- SrSc2O4 [Cmcm]: r2SCAN meta-GGA bulk modulus B0 155 GPa
- orthorhombic Br1 In3 Te4 [#33]: r2SCAN+rVV10 bulk modulus B0 19 GPa
- tetragonal H4 O4 Pt1 Th3 [#123]: r2SCAN meta-GGA bulk modulus B0 162 GPa
- Na2FeO3 [Cc]: r2SCAN+U bulk modulus B0 65 GPa
- tetragonal Pa2 Si2 Zn1 [#127]: r2SCAN meta-GGA bulk modulus B0 114 GPa
- trigonal O6 Os1 Sc1 Ti1 [#150]: r2SCAN+U bulk modulus B0 200 GPa
- orthorhombic As1 Cs1 O3 [#57]: r2SCAN meta-GGA bulk modulus B0 22 GPa
- CuHgF7 [C2/c]: r2SCAN meta-GGA bulk modulus B0 18 GPa
- tetragonal Cu1 O2 Pt1 [#98]: r2SCAN+U bulk modulus B0 183 GPa
- triclinic Br2 Cd1 Cl3 [#2]: r2SCAN+rVV10 bulk modulus B0 18 GPa
- Mn8Al4B8PoO24S [P-42m]: r2SCAN+U bulk modulus B0 142 GPa
- cubic F6 Mo1 Sc1 [#225]: r2SCAN meta-GGA bulk modulus B0 102 GPa